First-principles data

r2SCAN+D3(BJ) run on rhombohedral Ba1 Mg1 O8 S2 in R-3, rhombohedral, substitutional niobium impurity at the sulfur site, 1 in 8 finished: net spin magnetisation per cell = 1 Bohr magnetons, highest spin magnetic moment among all atomic sites = 0.229 Bohr magnetons
DFT-HSE06 run on tetragonal Cd2 Hg1 Mg1 S4 in I-42m, tetragonal, substitutional arsenic impurity at the sulfur site, 1 in 16 (remark: doubtful) finished: net spin magnetisation per cell = 1 Bohr magnetons, highest spin magnetic moment among all atomic sites = 0.379 Bohr magnetons
WC run on monoclinic Cs2 Hg3 I8 in Cm, monoclinic, neutral iodine vacancy (site 2 of 5), 26-atom cell finished: net spin magnetisation per cell = 1 Bohr magnetons, highest spin magnetic moment among all atomic sites = 0.465 Bohr magnetons
DFT-r2SCAN run on orthorhombic Mn2 O5 Sr2 in Pbam, orthorhombic, substitutional lead impurity at the manganese site, 1 in 8 (remark: not the ground state) finished: net spin magnetisation per cell = 27 Bohr magnetons, highest spin magnetic moment among all atomic sites = 3.344 Bohr magnetons
MGGAC run on ferroelectric alpha-potassium tetrabromozincate in P2_1, monoclinic, neutral bromine vacancy (site 4 of 4), 28-atom cell finished: net spin magnetisation per cell = 0.999 Bohr magnetons, highest spin magnetic moment among all atomic sites = 0.261 Bohr magnetons
SOGGA11 run on rhombohedral Ca4 Ir1 O6 in R-3c, rhombohedral, substitutional iron impurity at the iridium site, 1 in 4 finished: net spin magnetisation per cell = 5 Bohr magnetons, highest spin magnetic moment among all atomic sites = 1.768 Bohr magnetons
DFT-PBEsol run on LaPSe in Pnma, neutral P vacancy, 24-atom cell (remark: doubtful: the moment doesn't fit the electron count, so bands are partly filled on this k-mesh) finished: net spin magnetisation per cell = 0.883 Bohr magnetons, highest spin magnetic moment among all atomic sites = 0.115 Bohr magnetons
r2SCAN+rVV10 run on Mg2FeTaO6 in R3, neutral O vacancy (site 1 of 2), 40-atom cell (remark: not the ground state) finished: net spin magnetisation per cell = 18 Bohr magnetons, highest spin magnetic moment among all atomic sites = 3.921 Bohr magnetons
optPBE-vdW run on double perovskite Ba2MoNiO6 in Fm-3m, cubic, neutral nickel-on-molybdenum antisite defect, 40-atom cell (remark: not the ground state; doubtful: the moment doesn't fit the electron count, so bands are partly filled on this k-mesh) finished: net spin magnetisation per cell = 7.799 Bohr magnetons, highest spin magnetic moment among all atomic sites = 1.572 Bohr magnetons
DFT-r2SCAN run on orthorhombic Ge1 Mg2 N4 Sn1 in Pmn2_1, orthorhombic, substitutional copper impurity at the magnesium site, 1 in 8 finished: net spin magnetisation per cell = 1 Bohr magnetons, highest spin magnetic moment among all atomic sites = 0.530 Bohr magnetons
PBEsol+SOC run on triclinic Ba1 H2 O14 P4 Si1 in P-1, triclinic, substitutional nitrogen impurity at the oxygen site (site 5 of 7), 7.14% N finished: net spin magnetisation per cell = 1 Bohr magnetons, highest spin magnetic moment among all atomic sites = 0.550 Bohr magnetons, largest magnitude of the atomic orbital moment μL = 0.000 Bohr magnetons
r2SCAN+rVV10 run on zinc-blende mercury selenide, substitutional manganese impurity at the mercury site, 1 in 16 finished: net spin magnetisation per cell = 4.926 Bohr magnetons, highest spin magnetic moment among all atomic sites = 4.379 Bohr magnetons
optB86b-vdW run on β-indium monoselenide in P6_3/mmc, hexagonal, substitutional aluminum impurity at the selenium site, 1 in 16 (remark: doubtful: the moment doesn't fit the electron count, so bands are partly filled on this k-mesh) finished: net spin magnetisation per cell = 0.676 Bohr magnetons, highest spin magnetic moment among all atomic sites = 0.059 Bohr magnetons
DFT (LDA) run on trigonal Ga1 In3 S2 Se2 in P3m1, trigonal, neutral indium vacancy (site 5 of 6), 48-atom cell (remark: doubtful) finished: net spin magnetisation per cell = 0.326 Bohr magnetons, highest spin magnetic moment among all atomic sites = 0.042 Bohr magnetons
HSE06+SOC run on wurtzite cadmium telluride in P6_3mc, hexagonal, substitutional iron impurity at the cadmium site, 1 in 18 finished: net spin magnetisation per cell = 3.993 Bohr magnetons, highest spin magnetic moment among all atomic sites = 3.525 Bohr magnetons, largest magnitude of the atomic orbital moment μL = 0.153 Bohr magnetons
DFT-PBEsol run on cubic calcium pyrotantalate in Fd-3m, cubic, substitutional cobalt impurity at the calcium site, 1 in 8 finished: net spin magnetisation per cell = 3 Bohr magnetons, highest spin magnetic moment among all atomic sites = 2.341 Bohr magnetons
DFT-r2SCAN run on MgIn2GeO6 in R3, N substituting for O (site 2 of 2), 1 in 24 finished: net spin magnetisation per cell = 1 Bohr magnetons, highest spin magnetic moment among all atomic sites = 0.670 Bohr magnetons
PBEsol+SOC run on orthorhombic silica in Cmc2_1, orthorhombic, substitutional nitrogen impurity at the oxygen site (site 2 of 5), 1 in 16 finished: net spin magnetisation per cell = 1 Bohr magnetons, highest spin magnetic moment among all atomic sites = 0.538 Bohr magnetons, largest magnitude of the atomic orbital moment μL = 0.005 Bohr magnetons
MGGAC run on cubic silver tetracyanoborate in P-43m, cubic, substitutional titanium impurity at the silver site, 1 in 4 finished: net spin magnetisation per cell = 3 Bohr magnetons, highest spin magnetic moment among all atomic sites = 1.516 Bohr magnetons
r2SCAN+rVV10 run on PbMn2I6 in C2/m, neutral Pb-on-I antisite (next to 1 Mn and 2 Pb), 36-atom cell finished: net spin magnetisation per cell = 39 Bohr magnetons, highest spin magnetic moment among all atomic sites = 4.645 Bohr magnetons
r2SCAN+rVV10 run on wurtzite-stannite copper zinc silicon selenide, substitutional nickel impurity at the silicon site, 1 in 4 (remark: doubtful: the moment doesn't fit the electron count, so bands are partly filled on this k-mesh) finished: net spin magnetisation per cell = 2.178 Bohr magnetons, highest spin magnetic moment among all atomic sites = 1.254 Bohr magnetons
DFT-HSE06 run on Sn3Ge8Si in P3m1, As substituting for Si, 1 in 4 (remark: doubtful) finished: net spin magnetisation per cell = 0.000 Bohr magnetons, highest spin magnetic moment among all atomic sites = 0.000 Bohr magnetons
DFT-r2SCAN run on CrCuAl2 in P4/mmm, Mn substituting for Cr, 1 in 8 (remark: doubtful) finished: net spin magnetisation per cell = 21.85 Bohr magnetons
DFT-HSE06 run on monoclinic Bi1 In2 La1 Se4 in P2/m, monoclinic, substitutional arsenic impurity at the selenium site (next to 2 Bi, 3 In and 1 La), 1 in 16 (remark: doubtful) finished: net spin magnetisation per cell = 0.000 Bohr magnetons, highest spin magnetic moment among all atomic sites = 0.000 Bohr magnetons